| crystal | symmetry | functional | result |
|---|---|---|---|
| scandium platinum germanide (Sc$_6$Pt$_5$Ge) | P2/m, #10 | r²SCAN | small-sphere absorption in water over the 400–700 nm range 25 μm²/μm³; small-sphere absorption in water over the 700–1350 nm range 5.9 μm²/μm³ |
| intermetallic MnPt$_6$Al$_5$ | C2/m, #12 | r²SCAN | average Bader charge of Mn 0.93 e; average Bader charge of Pt -1.93 e; average Bader charge of Al 2.13 e |